DFT results

Task: estimate the DFT-r2SCAN result for sodalite-type Ca4Al6O12S (I-43m, no. 217).
Answer: E_form -3.24 eV atom⁻¹

Q: What does DFT-r2SCAN give for Pd4Pt4Bi intermetallic (I4/mmm, no. 139)?
A: The E_form is -0.10 eV atom⁻¹.

Q: What does DFT-r2SCAN give for DyNiGa2 intermetallic (Cmcm, no. 63)?
A: The E_form is -0.70 eV atom⁻¹.

Task: estimate the r2SCAN+U result for MgNiGe2O6 (C2/c).
Answer: E_form -2.05 eV atom⁻¹

Q: What does r2SCAN+U give for Li16 Mn7 O48 Si1 Te8 (R3, no. 146)?
A: The E_form is -1.79 eV atom⁻¹.

Measurements on MnTiO3 (R-3) find a formation enthalpy of -1358.6 kJ/mol (pyrophanite, 298.15 K).
Q: What does r2SCAN0 give for pyrophanite (MnTiO3)?
A: The E_form is -2.98 eV atom⁻¹.

Task: estimate the DFT-r2SCAN result for thallium yttrium nitride (TlY3N2) (P63/mmc, no. 194).
Answer: E_form -1.45 eV atom⁻¹

Q: What does DFT-HSE06 give for Cd1 O6 Pb2 Te1 (P21/c, no. 14)?
A: The E_form is -1.07 eV atom⁻¹.

Q: What does r2SCAN+D4 give for titanium tantalum selenide (TiTaSe4) (P2/m, no. 10)?
A: The E_form is -1.12 eV atom⁻¹.

Q: What does DFT-r2SCAN give for palladium hafnium zirconium oxide (PdHf7Zr8O32) (P1, no. 1)?
A: The E_form is -3.52 eV atom⁻¹.

Task: estimate the DFT-r2SCAN result for Ge3 Lu8 O20 Pd1 (P1, no. 1).
Answer: E_form -2.93 eV atom⁻¹

Task: estimate the DFT-r2SCAN result for As1 Ge1 Pt2 Y4 (Pm, no. 6).
Answer: E_form -1.31 eV atom⁻¹

Q: What does DFT-r2SCAN give for Bi1 Li1 O6 Si2 (C2/c, no. 15)?
A: The E_form is -2.51 eV atom⁻¹.

Q: What does vdW-DF3-opt2 give for fcc Sr?
A: The E_form is 0.00 eV atom⁻¹.

Task: estimate the DFT-r2SCAN result for scandium zirconium nitride (Sc2ZrN3) (Immm, no. 71).
Answer: E_form -2.15 eV atom⁻¹

Task: estimate the DFT-PBEsol result for Ca8Y intermetallic (I4/mmm, no. 139).
Answer: E_form 0.06 eV atom⁻¹

Q: What does DFT-r2SCAN give for potassium indium molybdenum sulfide (KInMo6S6) (P-6, no. 174)?
A: The E_form is -0.78 eV atom⁻¹.

Q: What does DFT-r2SCAN give for scandium magnesium gold silicide (ScMgAu2Si2) (P-6m2, no. 187)?
A: The E_form is -0.61 eV atom⁻¹.

Task: estimate the DFT-r2SCAN result for Sc4N2S3 (C2/m).
Answer: E_form -2.15 eV atom⁻¹

Task: estimate the DFT-r2SCAN result for lithium zirconium antimonide (LiZrSb) (P4/nmm, no. 129).
Answer: E_form -0.74 eV atom⁻¹

Task: estimate the DFT-r2SCAN result for C2 Ca1 O6 Zn1 (R-3, no. 148).
Answer: E_form -2.00 eV atom⁻¹

Task: estimate the r2SCAN+U result for molybdenum oxide (Mo2O5) (I-4, no. 82).
Answer: E_form -1.91 eV atom⁻¹

Task: estimate the DFT-r2SCAN result for Ti2Zn5Ge (Pbam).
Answer: E_form -0.33 eV atom⁻¹

Task: estimate the DFT-r2SCAN result for silver selenide (Ag8Se) (I4/mmm, no. 139).
Answer: E_form 0.00 eV atom⁻¹

Q: What does r2SCAN+rVV10 give for neodymium aluminum selenide (Nd3AlSe6) (Cmc21, no. 36)?
A: The E_form is -1.91 eV atom⁻¹.

Q: What does DFT-r2SCAN give for VAl10 (Fd-3m)?
A: The E_form is -0.10 eV atom⁻¹.

Q: What does DFT-r2SCAN give for molybdenum nickel phosphide (Mo2Ni6P3) (Pmmn, no. 59)?
A: The E_form is -0.48 eV atom⁻¹.

Q: What does r2SCAN+rVV10 give for rubidium sodium palladium antimonide (RbNaPdSb2) (Cmcm, no. 63)?
A: The E_form is -0.50 eV atom⁻¹.

Task: estimate the r2SCAN+rVV10 result for double perovskite Ca2ScSbO6.
Answer: E_form -3.04 eV atom⁻¹

Q: What does DFT-PBEsol give for LiTiCoGe (F-43m)?
A: The E_form is -0.59 eV atom⁻¹.

Q: What does DFT-r2SCAN give for HfTaNb intermetallic (P4/nmm, no. 129)?
A: The E_form is 0.07 eV atom⁻¹.

Task: estimate the DFT-r2SCAN result for Ca3Pd2Cu (Pnma).
Answer: E_form -0.50 eV atom⁻¹